Computed values

Task: estimate the harmonic transition-state theory on optB88-vdW//rev-vdW-DF2 result for the reaction AlCpI2* → AlCpI* + I* on Al-terminated Ni2Al3(10-11) (remark: the same calculation in rev-vdW-DF2 missed its lab check on barriers).
Answer: log10 k_b (s⁻¹ per site, unit coverages) at 300 °C 9.1 and log10 of the reactive sticking coefficient at 300 °C 0.0

Task: estimate the ωB97X-D3(BJ) result for the pre-reaction complex of the gas-phase insertion WBr5 + SiHCl → W(SiHBrCl)Br4 (multiplicity: doublet).
Answer: distance between the W and Br atoms whose bond is broken in the reaction 2.62 Å, MBO(W–Br) for the bond broken during the reaction 0.57, W–Si separation for the bond created by the reaction 3.17 Å, Mayer bond order of the W–Si bond formed in the reaction 0.20, Si–Br separation for the bond created by the reaction 2.41 Å and Mayer bond order of the Si–Br bond formed in the reaction 0.77

Task: estimate the HSE06//r2SCAN+rVV10 result for the reaction O(surface) + Cl2(g) → 2 Cl(surface) + 1/2 O2(g) on Cl-substituted rutile GeO2(110) (initially bare, 3.7 O/nm² replaced, 2 Cl per O) (1.07 nm² surface cell) (remark: not checked against measurements; sensitive to the slab's thickness).
Answer: mean reaction energy between zero coverage and this coverage 0.22 eV

Q: What does ωB97X-D3(BJ) give for gaseous NbH2(SiHF2)Cp2?
A: The dipole moment is 5.25 D.

Task: estimate the r2SCAN + Kubo-Greenwood on PBEsol geometries result for randomly placed Ni atoms on Si sites in Ni2Si (Pnma) (6.2 per 100 lattice sites, or 19% of the Si sites, begun with parallel moments, atoms at rest, averaged over directions, two spin channels in parallel) (remark: spin mixing could raise it; this functional tends to overestimate metals' moments).
Answer: residual electrical resistivity 81.9 uOhm cm and specific residual resistivity of the defects ρ_0/c 13 μΩ cm per % of sites

Q: What does r2SCAN+rVV10 give for free-standing puckered GeSe ML with S at one Se site (remark: not checked against measurements)?
A: The neutral formation energy relative to α-S and solid selenium is -0.13 eV.

Q: What does HSE06 give for Sc on Hf's site next to Sn on Hf's site in monoclinic HfO2 (P21/c) (charge 0, spin 1/2, about C1 symmetry, nucleus: O with 2 Hf at 2.02 to 2.10 Å and 1 Sc at 2.05 Å, 2.76 Å from the atom with the most spin)?
A: The ¹⁷O principal hyperfine coupling constant (smallest in magnitude) is -0.14 MHz, the ¹⁷O principal hyperfine coupling constant (middle by magnitude) is -0.30 MHz, the largest-magnitude principal value of the ¹⁷O hyperfine tensor is -16.4 MHz and the core-polarisation term of the isotropic ¹⁷O HFCC is 4.40 MHz.

Q: What does r2SCAN give for polar orthorhombic (Pca21) ZrO2 with Ga on 12.5% of the cation sites and compensating vacancies on 3.12% of the O sites ((111) film at 0% biaxial strain, one quasi-random Zr28Ga4O62 cell, single domain, axis 1 the long one and 3 along the polarization as counted from fluorite) (remark: not checked against measurements; the polar phase is strongly distorted)?
A: The elastic tensor component C44 is 63 GPa, the elastic tensor component C55 is 47 GPa and the elastic tensor component C66 is 66 GPa.

Task: estimate the LAK on r2SCAN geometries result for an O atom (bonded to 1 In and 3 Zn at 1.94 to 2.11 Å) in a-InZnO (In:Zn = 1:3) (quenched sample no. 6, free of defects) (remark: such values missed their lab check; a learned potential made the glass).
Answer: ¹⁷O quadrupolar coupling constant C_Q 2.05 MHz

Q: What does r2SCAN+rVV10 give for the reaction HF(g) → HF(surface, split or whole) on GaN(0001), with OH on three in four of the top Ga atoms and H2O on the rest, after adsorbing 7.6 HF per nm² (1.05 nm² cell) (remark: not checked against measurements; a rebuilt layer, which a real surface needn't reach; the polar slab has an unscreened field; the starting surface has a lower form)?
A: The mean reaction energy between zero coverage and this coverage is -1.30 eV and the mean ΔE_rxn from 5.7 nm⁻² up to this coverage is -1.21 eV.

Q: What does r2SCAN on HSE06 geometries give for substitutional W on the Ga site (W_Ga) in monoclinic gallium sesquioxide (charge +1, spin 1, on the Ga site with 6 O at a mean 2.00 Å, about C1 symmetry, nucleus: Ga with 6 O at 1.91 to 2.14 Å, 3.16 Å from the atom with the most spin)?
A: The nuclear quadrupole coupling constant (NQCC) of gallium-69 is 12.0 MHz and the spin-up minus spin-down electron count in the atom's Voronoi cell is 0.011 electrons.

Q: What does rev-vdW-DF2 give for HCOOH(ad) → CHOH(ad) + O(ad) on Cp/Ir(211) (Cp precoverage 1.6 × 10¹⁴ cm⁻²) (surface cell area 1.82 nm²) (remark: this method missed its lab check on clean surfaces' barriers)?
A: The E_TS − E_IS, with the adsorbed reactant as initial state is 0.62 eV and the E_TS − E(separately adsorbed products) is 1.27 eV.

Task: estimate the rev-vdW-DF2 result for the band of the symmetric Si-O stretch of O bonded to C and Si (mixed with the motion of the slab's own bonds; the lower in wavenumber of 2 such; one mode per cell) at the reacting site after the step N-H* + Si(nPr)(OMe)3 → N-Si(nPr)(OMe)2* + MeOH on β-phase Si3N4 (0001) surface with areal densities of 6.0 NH2/nm² and 6.0 NH/nm² (cell area 1.5 nm²) (remark: the product may have lower forms).
Answer: average length of the stretching bonds 1.668 Å

Task: estimate the rev-vdW-DF2 result for CH3CH2I(ad) → CH2CH2I(ad) + H(ad) on Cp/Ru(0001) (Cp precoverage 1.9 × 10¹⁴ cm⁻²) (surface cell area 1.59 nm²) (remark: this method missed its lab check on clean surfaces' barriers; any barrier to entering the layer is left out; the saddle is mainly another motion than the bond's breaking; a reactant or product has no intact minimum; further bonds break past the saddle).
Answer: E_TS − E(gas-phase reactant) -1.13 eV

Task: estimate the LAK on r2SCAN geometries result for an O atom (bonded to 1 In, 1 Ga and 1 Zn at 1.83 to 2.13 Å) in amorphous In-Ga-Zn-O (In:Ga:Zn = 3:2:1) (quenched sample no. 3, free of defects) (remark: such values missed their lab check; a learned potential made the glass).
Answer: ¹⁷O quadrupolar coupling constant C_Q 4.77 MHz

Task: estimate the r2SCAN result for a neutral vacancy on the Al sublattice (V_Al) in OsAl (Pm-3m, no. 221) (remark: not checked against measurements; the vacancy reconstructs).
Answer: formation energy referenced to bulk Al 3.09 eV